{"formula": "β-ZnMoO4", "case": "Ag(Zn), sublattice concentration 1/4", "measured": "undoped ZnMoO4 (wolframite, P2/c): band gap = 3.22 eV", "xc": "vdW-DF-cx+SOC", "remark": "doubtful: the moment doesn't fit the electron count, so bands are partly filled on this k-mesh", "computed largest energy gap near the Fermi level [eV]": 1.297, "computed gap between the highest occupied and lowest unoccupied levels [eV]": 0.000}
{"formula": "In3Al2AsSb4", "sg": "C2", "case": "neutral Al(i), 30-atom simulation cell", "xc": "mTASK", "computed largest energy gap near the Fermi level [eV]": 0.669, "computed gap between the highest occupied and lowest unoccupied levels [eV]": 0.000}
{"formula": "Ga7AlAs8", "sg": "Cm", "case": "neutral As-on-Ga antisite (site 3 of 7), 48-atom cell", "xc": "DFT (r2SCAN)", "computed largest energy gap near the Fermi level [eV]": 0.237, "computed gap between the highest occupied and lowest unoccupied levels [eV]": 0.143}
{"formula": "HP-clinoenstatite MgSiO3", "measured": "MgSiO3 (enstatite, Pbca): band gap = 8.8 eV (300 K, normal-incidence specular reflectance)", "xc": "r2SCAN+SOC", "computed largest energy gap near the Fermi level [eV]": 5.572, "computed gap between the highest occupied and lowest unoccupied levels [eV]": 5.572}
{"formula": "RbIO2F2", "sg": "Pca21", "case": "neutral V(F) (3-fold site), 24-atom simulation cell", "xc": "TASK", "remark": "doubtful", "computed largest energy gap near the Fermi level [eV]": 1.996}
{"formula": "Cs2PdS2", "sg": "Immm", "case": "P(S), sublattice concentration 1/14", "xc": "PBE0", "computed largest energy gap near the Fermi level [eV]": 1.972, "computed gap between the highest occupied and lowest unoccupied levels [eV]": 1.972, "total magnetic moment per cell [μB]": 1, "largest single-site spin moment (m_max) [μB]": 0.287}
{"formula": "InGa5P6", "sg": "Pmm2", "case": "Zn(Ga) (site 3 of 3), sublattice concentration 1/10", "xc": "WC", "computed largest energy gap near the Fermi level [eV]": 1.144, "computed gap between the highest occupied and lowest unoccupied levels [eV]": 0.000}
{"formula": "ZnAs2F12", "sg": "P-1", "case": "Cl(F) (site 6 of 6), sublattice concentration 1/36", "xc": "PBEsol+D3", "computed largest energy gap near the Fermi level [eV]": 2.275, "computed gap between the highest occupied and lowest unoccupied levels [eV]": 2.275}
{"formula": "BiInTe3", "sg": "P-1", "case": "neutral V(Te) (next to 1 In), 30-atom simulation cell", "xc": "rVV10", "computed largest energy gap near the Fermi level [eV]": 0.368, "computed gap between the highest occupied and lowest unoccupied levels [eV]": 0.368}
{"formula": "La2Sn2O7 pyrochlore", "case": "H(O) (next to 4 La), sublattice concentration 1/28", "measured": "undoped La2Sn2O7 (cubic, Fd-3m): optical gap = 3.93 eV (hydrothermal powder, 13 nm crystallites, from absorption edge, UV-vis diffuse reflectance)", "xc": "hybrid DFT (HSE06)", "computed largest energy gap near the Fermi level [eV]": 4.276, "computed gap between the highest occupied and lowest unoccupied levels [eV]": 0.000}
{"formula": "In4AlAs4Sb", "sg": "I-4m2", "case": "Ga(Al), sublattice concentration 1/5", "xc": "hybrid DFT (HSE06)", "computed largest energy gap near the Fermi level [eV]": 0.425, "computed gap between the highest occupied and lowest unoccupied levels [eV]": 0.425}
{"formula": "ordered Cd0.5Zn0.5O", "sg": "P2", "case": "Ga(Cd) (site 2 of 2), sublattice concentration 1/6", "xc": "hybrid DFT (HSE06)", "computed largest energy gap near the Fermi level [eV]": 1.232, "computed gap between the highest occupied and lowest unoccupied levels [eV]": 0.000}
{"formula": "SnFBr", "sg": "P21/m", "xc": "PBEsol0", "computed largest energy gap near the Fermi level [eV]": 3.939, "computed gap between the highest occupied and lowest unoccupied levels [eV]": 3.939}
{"formula": "CaPb2SnTe4", "sg": "P2/m", "xc": "hybrid DFT (HSE06)", "computed largest energy gap near the Fermi level [eV]": 0.923, "computed gap between the highest occupied and lowest unoccupied levels [eV]": 0.923}
{"formula": "NaCaCrH6", "sg": "F-43m", "case": "neutral V(Cr), 36-atom simulation cell", "xc": "hybrid DFT (HSE06)", "remark": "doubtful: the moment doesn't fit the electron count, so bands are partly filled on this k-mesh", "computed largest energy gap near the Fermi level [eV]": 2.864, "computed gap between the highest occupied and lowest unoccupied levels [eV]": 0.000, "total magnetic moment per cell [μB]": 8.25, "largest single-site spin moment (m_max) [μB]": 2.219}
{"formula": "orthorhombic BeSiN2", "sg": "Pna21", "case": "Se substituting for Be, 6.25% Se", "xc": "DD-RSH-CAM", "computed largest energy gap near the Fermi level [eV]": 4.215, "computed gap between the highest occupied and lowest unoccupied levels [eV]": 4.215}